Computed values

When tetragonal Fe8Sn(100) surface (space group I4/mmm) (11.3 Å film) is calculated with r2SCAN (remark: doubtful), the E_surf is 2.08 J m⁻². We ran HSE06 on tetragonal La3Ag2Zn(110) surface (space group P4/mmm) (7.9 Å film) (remark: doubtful: it includes the strain energy of another functional's geometry) and found that its E_surf is 0.85 J m⁻². When the neutral He interstitial in monoclinic TlAu3O6 (space group C2/m) (30-atom cell) is calculated with HSE06+D3(BJ), the computed largest eigenvalue gap in the neighborhood of the Fermi level is 2.529 eV and the computed E_gap (HOMO-LUMO) is 2.529 eV. We ran MS1 on the neutral C interstitial in monoclinic YAu8Al4 (space group C2/m) (26-atom cell, from the pure elements) (remark: doubtful: it includes the strain energy of another functional's geometry) and found that its ΔE_f is 3.22 eV. We ran PBEsol on S at the P position in hexagonal CrP (space group P-6m2) (5.56% S) and found that its density of states within about 0.4 eV of the Fermi energy is 0.568 states/eV per atom. When Sn at the Te position in NiAs-type MgTe (1 in 36) is calculated with r2SCAN, the total spin moment per cell is 2 μB and the highest spin moment of any atom is 0.630 μB. When Mn at the Si position in tetragonal HfNi2Si2 (space group I4/mmm) (1 in 10) is calculated with r2SCAN+rVV10, the density of states within about 0.4 eV of the Fermi energy is 0.575 states/eV per atom, the spin polarisation in the vicinity of the Fermi level is -0.54 %, the total spin moment per cell is 3.876 μB and the highest spin moment of any atom is 3.270 μB. When ZrNbW4Cr2N4 (space group I4mm) is calculated with SevenNet-0 (machine-learned potential), the bulk modulus is 317 GPa. When trigonal Pu2TaRh9(0001) surface (space group P-3m1) (6.8 Å film) is calculated with r2SCAN, the E_surf is 1.85 J m⁻². When orthorhombic LiCe2O3H(100) surface (space group Immm) (5.2 Å film) is calculated with BEEF-vdW (remark: doubtful: it includes the strain energy of another functional's geometry), the E_surf is 1.25 J m⁻². When Cs2Rb3CuSb2 (space group R3m) is calculated with SevenNet-0 (machine-learned potential), the formation energy per atom is -0.33 eV atom⁻¹. When Zr5ZnSn3 (space group P63/mcm) is calculated with HSE03, the density of states within about 0.4 eV of the Fermi energy is 0.631 states/eV per atom. When monoclinic Ba2Bi2S5(110) surface (space group C2/m) (9.7 Å film) is calculated with PBEsol, the VBM depth below vacuum is 3.88 eV. We ran HISS on an atomically thin sheet of hexagonal TeAsCl (space group P63mc) (3 layers) and found that its computed bandgap energy is 0.00 eV. When a sheet of VPt3S2Se6 is calculated with HSE06, the computed largest eigenvalue gap in the neighborhood of the Fermi level is 1.100 eV, the computed E_gap (HOMO-LUMO) is 1.100 eV and the highest spin moment of any atom is 1.260 μB. When the (110) surface of BaLa3 (space group P4/mmm) (10.5 Å film) is calculated with PBEsol, the E_surf is 0.67 J m⁻². When a neutral B interstitial in TiMo2Al2 (space group P4/mbm) (30-atom cell, from the pure elements) is calculated with AM05 (remark: doubtful: it includes the strain energy of another functional's geometry), the ΔE_f is -0.08 eV. When the (100) surface of Fe7Ir (space group I4/mmm) (6.0 Å film) is calculated with HSE06, the magnetic moment per atom is 2.74 μB per atom. When monoclinic Ir7NiGe4 (space group C2/m) is calculated with HSEsol, the density of states within about 0.4 eV of the Fermi energy is 0.401 states/eV per atom. We ran r2SCAN on the (100) surface of Na2LiPSe4 (space group I-4) (3.6 Å film) and found that its computed bandgap energy is 2.44 eV. When Rb2Hg3Sn2S8 (space group P-1) is calculated with r2SCAN, the mass per unit volume is 4.762 g/cm3, the average nearest-neighbour interatomic distance is 2.538 Å, the a is 6.777 Å, the length of lattice vector b is 7.998 Å, the c is 9.239 Å and the average bond length from Rb to its 9 closest atoms is 3.743 Å. As measured, Rb2Hg3Sn2S8 (monoclinic) has a density of 4.77 g/cm³ (calculated from X-ray cell). We ran HSE06 on a neutral W monovacancy (next to 6 Te) in hexagonal W3Se2Te4 (space group P-6m2) (36-atom cell, from the pure elements) (remark: doubtful: it includes the strain energy of another functional's geometry) and found that its ΔE_f is 2.79 eV. We ran MACE-MPA-0 (machine-learned potential) on the neutral O interstitial in tetragonal Hf2GaBi3 (space group P-4m2) (24-atom cell, from the pure elements) and found that its ΔE_f is -3.64 eV. We ran rVV10 on a neutral S-on-Se antisite (site 1 of 5) in In4Ga4S3Se5 (space group P3m1) (48-atom cell, from the pure elements) and found that its ΔE_f is -0.38 eV. We ran SG4 on the (100) surface of Ca6ZnAl (space group I4/mmm) (13.2 Å film) (remark: doubtful: it includes the strain energy of another functional's geometry) and found that its E_surf is 0.63 J m⁻². When a neutral Al monovacancy (8-fold site) in tetragonal Y2Pt4NiAl3 (space group P-4m2) (30-atom cell) is calculated with HSEsol, the density of states within about 0.4 eV of the Fermi energy is 0.401 states/eV per atom. We ran optB88-vdW on a neutral Sr antisite on the Ba site in monoclinic BaSr2Mg (space group C2/m) (32-atom cell, from the pure elements) (remark: doubtful: it includes the strain energy of another functional's geometry) and found that its ΔE_f is 0.07 eV. We ran SevenNet-l3i5 (machine-learned potential) on Ga at the Cd position in orthorhombic ordered Mg0.75Cd0.25O (space group Cmmm) (1 in 4) and found that its ΔE_sub is 0.03 eV. When TlSe-type In0.5Ga0.5Se(100) surface (4.1 Å film) is calculated with HSE06, the VBM depth below vacuum is 5.72 eV. When rhombohedral Mo3Te4 (space group R-3) is calculated with MS-PBEl, the computed largest eigenvalue gap in the neighborhood of the Fermi level is 0.776 eV. In the lab, Mo3Te4 (R-3) shows a band gap of 0 eV (hR15, a metal, no gap). We ran HSE06 on tetragonal RhPdGa(110) surface (space group I4mm) (12.3 Å film) and found that its computed bandgap energy is 0.00 eV. We ran BEEF-vdW on cubic TiMnRhCo(110) surface (space group F-43m) (4.2 Å film) and found that its workfunction is 4.51 eV.